First-principles data

r2SCAN gives a neutral Ta vacancy in TaNb3C3 [R3m] (under +1.5% of biaxial strain in the (0001) plane (on the ordered crystal's own axes), 28-atom cell) a density of electronic states g(E) within roughly 0.4 eV on either side of the Fermi level of 0.488 states/eV per atom.